With r2SCAN+rVV10, we obtain for the band of the O-H stretch of OH bonded to Hf and Si (one mode per cell) at the reacting site after the step O-H* + Hf(NEt2)4 → O-Hf(NEt2)3* + HNEt2 on hydroxylated (101) face of α-cristobalite SiO2 with 4.9 OH nm⁻² present as single silanols (supercell cross-section 1.6 nm²) (remark: the product may have lower forms) a mean bond distance of the stretching bonds of 0.968 angstrom and a Cartesian IFC between the bonded atoms in the bond direction of 46.4 eV/Å².

Calculations on the band of the Al-O stretch of OH bonded to two Al (one mode per cell) at the reacting site after the step O-H* + SiMe2(NMe2)2 → O-SiMe2(NMe2)* + HNMe2 on hydroxylated α-Al2O3(0001) (15.3 bridging OH/nm²) (supercell cross-section 1.4 nm²) with rev-vdW-DF2 (remark: the product may have lower forms) yield a mean bond distance of the stretching bonds of 1.823 angstrom.

With r2SCAN+rVV10, we obtain for the band of the Si-O stretch of O bonded to Mo and Si (mixed with the symmetric Mo-O stretch of O bonded to Mo and Si; the higher in wavenumber of 2 such; one mode per cell) at the reacting site after the step O-H* + O-MoO2Cl* → (O)2MoO2* + HCl (earlier: MoO2Cl2 binds at O-H and loses Cl as HCl) on 2×1-reconstructed (100) face of silicon with each row consisting of identically oriented OH–Si–Si–H dimers (supercell cross-section 1.2 nm²) (remark: the product may have lower forms) a mean bond distance of the stretching bonds of 1.685 angstrom, a Cartesian IFC between the bonded atoms in the bond direction of 18.0 eV/Å² and a band composition (share of the assigned motion) of 64 %.

Calculations on the band of the symmetric N-H stretch of weakly hydrogen-bonded NH2 bonded to Si (one mode per cell) at the reacting site after the step N-H* + Si(nPr)(OMe)3 → N-Si(nPr)(OMe)2* + MeOH on β-Si3N4(0001) surface terminated with 6.0 NH2 and 6.0 NH per nm² (supercell cross-section 1.5 nm²) with DFT (PBEsol) (remark: the product may have lower forms) yield a mean bond distance of the stretching bonds of 1.023 angstrom.

Calculations on the band of the C-H stretch of CH2 bonded to two Mo and N (the lower in wavenumber of 2 such; one mode per cell) at the reacting site after the step NMe2* → MeN=CH2* + H* (earlier: NMe2 is adsorbed alone) on clean Mo(110) surface (supercell cross-section 1.1 nm²) with r2SCAN+rVV10 (remark: the product may have lower forms) yield a mean bond distance of the stretching bonds of 1.154 angstrom and a Cartesian IFC between the bonded atoms in the bond direction of 16.9 eV/Å².